DFT results

LaNiCd in P-62m by r2SCAN → mass per unit volume 7.79 g cm⁻³, energy above the lowest-energy combination of other phases 35 meV atom⁻¹, cohesive energy Ec 3.54 eV atom⁻¹, D(EF) 0.75 per eV per atom
Nb6RhAu in Pm-3 by PBEsol → mass per unit volume 10.48 g cm⁻³, energy above the lowest-energy combination of other phases -2 meV atom⁻¹, D(EF) 0.90 per eV per atom
RbKO in R-3m by vdW-DF3-opt2 → mass per unit volume 3.33 g cm⁻³, energy above the lowest-energy combination of other phases 5 meV atom⁻¹
ZnAlPS in R3m by r2SCAN → mass per unit volume 3.22 g cm⁻³, energy above the lowest-energy combination of other phases -10 meV atom⁻¹, cohesive energy Ec 3.72 eV atom⁻¹
Zr6AlTe2 in P-62m by r2SCAN → mass per unit volume 6.92 g cm⁻³, energy above the lowest-energy combination of other phases 5 meV atom⁻¹, cohesive energy Ec 5.33 eV atom⁻¹, D(EF) 0.76 per eV per atom
SrLa2WO7 in P21/c by r2SCAN+rVV10 → mass per unit volume 7.11 g cm⁻³, energy above the lowest-energy combination of other phases -25 meV atom⁻¹, cohesive energy Ec 6.86 eV atom⁻¹
Mg3In2S6 in R3 by r2SCAN+rVV10 → mass per unit volume 3.07 g cm⁻³, energy above the lowest-energy combination of other phases 78 meV atom⁻¹, cohesive energy Ec 3.87 eV atom⁻¹
Ba6Cd2In in Fmmm by LDA → mass per unit volume 5.19 g cm⁻³, energy above the lowest-energy combination of other phases 3 meV atom⁻¹, D(EF) 0.88 per eV per atom
PbHf15O32 in Im-3m by r2SCAN → mass per unit volume 10.91 g cm⁻³, energy above the lowest-energy combination of other phases 91 meV atom⁻¹
YMn15Ni16 in Fm-3m by r2SCAN → mass per unit volume 7.47 g cm⁻³, energy above the lowest-energy combination of other phases 41 meV atom⁻¹, cohesive energy Ec 4.23 eV atom⁻¹, D(EF) 0.53 per eV per atom
BaCuTe2 in P4/nmm by r2SCAN → mass per unit volume 6.09 g cm⁻³, energy above the lowest-energy combination of other phases 27 meV atom⁻¹, cohesive energy Ec 3.70 eV atom⁻¹, D(EF) 0.19 per eV per atom
Na6O(SO4)2 in Fm-3m by r2SCAN+rVV10 → mass per unit volume 2.62 g cm⁻³, energy above the lowest-energy combination of other phases -11 meV atom⁻¹, cohesive energy Ec 4.18 eV atom⁻¹
CdBeSe2 in Pna21 by r2SCAN+rVV10 → mass per unit volume 5.28 g cm⁻³, energy above the lowest-energy combination of other phases 20 meV atom⁻¹, cohesive energy Ec 3.47 eV atom⁻¹
TbLu in P-6m2 by r2SCAN → mass per unit volume 8.85 g cm⁻³, energy above the lowest-energy combination of other phases 15 meV atom⁻¹, D(EF) 0.86 per eV per atom
La4Mg3In in R-3m by r2SCAN+rVV10 → mass per unit volume 5.01 g cm⁻³, energy above the lowest-energy combination of other phases 19 meV atom⁻¹, cohesive energy Ec 3.38 eV atom⁻¹, D(EF) 1.11 per eV per atom
SrMg5 in Pmma by r2SCAN → mass per unit volume 2.06 g cm⁻³, energy above the lowest-energy combination of other phases 89 meV atom⁻¹, cohesive energy Ec 1.71 eV atom⁻¹, D(EF) 0.48 per eV per atom
MgMoN2 in P63/mmc by r2SCAN → mass per unit volume 6.15 g cm⁻³, cohesive energy Ec 4.92 eV atom⁻¹, D(EF) 0.337 per eV per atom
N4Te6 in F-43m, no spin by r2SCAN+rVV10 → mass per unit volume 5.35 g cm⁻³, cohesive energy Ec 2.53 eV atom⁻¹, D(EF) 0.528 per eV per atom
Hf6IrN4 in Cmcm by r2SCAN → mass per unit volume 14.47 g cm⁻³, energy above the lowest-energy combination of other phases 33 meV atom⁻¹, cohesive energy Ec 7.47 eV atom⁻¹, D(EF) 0.33 per eV per atom
SmAuCd in P-62m by r2SCAN → mass per unit volume 10.90 g cm⁻³, energy above the lowest-energy combination of other phases -43 meV atom⁻¹, D(EF) 0.74 per eV per atom
ZnAlSbTe in P3m1 by r2SCAN+rVV10 → mass per unit volume 4.94 g cm⁻³, energy above the lowest-energy combination of other phases 12 meV atom⁻¹, cohesive energy Ec 3.04 eV atom⁻¹
Pb5Ta3O12F in P63/m by r2SCAN → mass per unit volume 8.14 g cm⁻³, energy above the lowest-energy combination of other phases 145 meV atom⁻¹, cohesive energy Ec 5.68 eV atom⁻¹
Mg2CdSe3 in Cc by r2SCAN+rVV10 → mass per unit volume 4.12 g cm⁻³, energy above the lowest-energy combination of other phases 17 meV atom⁻¹, cohesive energy Ec 3.39 eV atom⁻¹
Hf2CoCuSn2 in P-4m2 by r2SCAN → mass per unit volume 10.44 g cm⁻³, energy above the lowest-energy combination of other phases -68 meV atom⁻¹, cohesive energy Ec 5.09 eV atom⁻¹
InSnO2 in R-3m by r2SCAN+rVV10 → mass per unit volume 7.06 g cm⁻³, energy above the lowest-energy combination of other phases 97 meV atom⁻¹, cohesive energy Ec 4.42 eV atom⁻¹, D(EF) 0.12 per eV per atom
Ca2AlO3Br in P4/nmm by r2SCAN → mass per unit volume 3.74 g cm⁻³, energy above the lowest-energy combination of other phases 10 meV atom⁻¹, cohesive energy Ec 5.60 eV atom⁻¹
Ca4PtO6 in R-3c by r2SCAN → mass per unit volume 5.34 g cm⁻³, energy above the lowest-energy combination of other phases 5 meV atom⁻¹, cohesive energy Ec 5.40 eV atom⁻¹
Al8SnO14 in Pmc21 by r2SCAN → mass per unit volume 3.36 g cm⁻³, energy above the lowest-energy combination of other phases 159 meV atom⁻¹, cohesive energy Ec 6.08 eV atom⁻¹
Zr2BS MAX phase by r2SCAN → mass per unit volume 5.65 g cm⁻³, energy above the lowest-energy combination of other phases -49 meV atom⁻¹, cohesive energy Ec 6.51 eV atom⁻¹, D(EF) 0.40 per eV per atom
ScZr3CON2 in P4/mmm by r2SCAN → mass per unit volume 6.43 g cm⁻³, energy above the lowest-energy combination of other phases 158 meV atom⁻¹, cohesive energy Ec 7.09 eV atom⁻¹, D(EF) 0.27 per eV per atom
rutile-type zinc(II) fluoride by r2SCAN+rVV10 → mass per unit volume 5.02 g cm⁻³, cohesive energy Ec 3.77 eV atom⁻¹ [expt.: density 4.95 g/cm³ (298 K), cohesive energy 3.63 eV per atom (heats of formation)]
Zr3PtC in Cmcm by r2SCAN+rVV10 → mass per unit volume 9.10 g cm⁻³, energy above the lowest-energy combination of other phases -14 meV atom⁻¹, cohesive energy Ec 7.30 eV atom⁻¹, D(EF) 0.51 per eV per atom